Simulation summary

transition-state theory on PBEsol with r²SCAN+rVV10's prefactor gives a single Ag adatom at a B step (with a triangular microfacet) of Ir(111) (remark: the same calculation in r2SCAN+rVV10 missed its lab check on barriers) a rate per path of hopping on the terrace (25 °C) of 1.3e+10 s⁻¹ and a rate per path of hopping on the terrace (100 °C) of 3.3e+10 s⁻¹.

transition-state theory on RPBE with r²SCAN+rVV10's prefactor predicts that an isolated Bi adatom at a close-packed step edge of W(110) (remark: the same calculation in r2SCAN+rVV10 missed its lab check on barriers) has a rate per path of hopping on the terrace (25 °C) of 1500 s⁻¹, a rate per path of hopping on the terrace (100 °C) of 96000 s⁻¹, a rate per path of hopping on the terrace (250 °C) of 1.1e+07 s⁻¹ and a rate per path of hopping on the terrace (400 °C) of 1.5e+08 s⁻¹.

transition-state theory on r²SCAN+rVV10 predicts that a single adatom of W at a step of type A (square microfacet) on Ag(111) (remark: this method missed its lab check on barriers; the adatom is metastable, as it's lower once it enters or rearranges the surface; only a scale, as the barrier is under 3 kT) has a rate per path of hopping on the terrace (25 °C) of 1.3e+11 s⁻¹, a rate per path of hopping on the terrace (100 °C) of 2e+11 s⁻¹, a rate per path of hopping on the terrace (250 °C) of 3.2e+11 s⁻¹ and a rate per path of hopping on the terrace (400 °C) of 4.2e+11 s⁻¹.

transition-state theory on r²SCAN+rVV10 with RPBE's prefactor predicts that a single adatom of Al at a step of type A (square microfacet) on Ni(111) (remark: this method missed its lab check on barriers; only a scale, as the barrier is under 3 kT) has a rate per path of hopping on the terrace (25 °C) of 2.2e+11 s⁻¹, a rate per path of hopping on the terrace (100 °C) of 3.7e+11 s⁻¹, a rate per path of hopping on the terrace (250 °C) of 6.7e+11 s⁻¹ and a rate per path of hopping on the terrace (400 °C) of 9.2e+11 s⁻¹.

transition-state theory on RPBE with PBEsol's prefactor predicts that one adsorbed antimony atom at a step with a triangular microfacet (B type) on the (111) surface of palladium (remark: the same calculation in r2SCAN+rVV10 missed its lab check on barriers; the slab's magnetism may be an artefact) has a rate per path of hopping on the terrace (25 °C) of 2.7e+10 s⁻¹ and a rate per path of hopping on the terrace (100 °C) of 6.6e+10 s⁻¹.

transition-state theory on PBEsol gives a single adatom of Pd at a step of type A (square microfacet) on Ti(0001) (remark: the same calculation in r2SCAN+rVV10 missed its lab check on barriers) a rate per path of hopping on the terrace (25 °C) of 2.5e+08 s⁻¹, a rate per path of hopping on the terrace (100 °C) of 1.5e+09 s⁻¹, a rate per path of hopping on the terrace (250 °C) of 1.2e+10 s⁻¹ and a rate per path of hopping on the terrace (400 °C) of 3.9e+10 s⁻¹.

transition-state theory on PBEsol with r²SCAN+rVV10's prefactor gives a single adatom of Fe at a step of type A (square microfacet) on Au(111) (remark: the same calculation in r2SCAN+rVV10 missed its lab check on barriers; the adatom is metastable, as it's lower once it enters or rearranges the surface) a rate per path of hopping on the terrace (25 °C) of 3.9e+10 s⁻¹ and a rate per path of hopping on the terrace (100 °C) of 8.6e+10 s⁻¹.